According to rev-vdW-DF2//r²SCAN+rVV10, N2H4 adsorbed on bare Si(100), with buckled dimers (p(2×2)) (coverage 0.85 per nm², reacted: split into 2 × NH2 (on Si), 1 N-N bond opened) (remark: the same calculation in r2SCAN+rVV10 missed its lab check; other products may be lower) has an adsorption energy with surface reaction, referenced to the gas-phase molecule (exothermic negative) of -4.25 eV.

According to RPBE-D3//r²SCAN+rVV10, OH adsorbed on α-cristobalite SiO2(101) with 2.4 OSiMe3 and 2.4 OH per nm² (coverage 0.61 per nm², reacted: OH2 (with H from the surface, unbound)) (remark: not checked against measurements; one of several forms of this termination; other products may be lower) has an adsorption energy with surface reaction, referenced to the gas-phase molecule (exothermic negative) of -1.40 eV.

At the ωB97M-V//r²SCAN+rVV10 level, adsorption structure of SiH3Cl on bare, non-hydroxylated α-Al2O3(0001) (coverage 0.73 per nm², reacted: split into SiH3 (on O) and Cl (on Al), 1 Si-Cl bond opened) (remark: not checked against measurements; other products may be lower) shows an adsorption energy with surface reaction, referenced to the gas-phase molecule (exothermic negative) of -2.03 eV.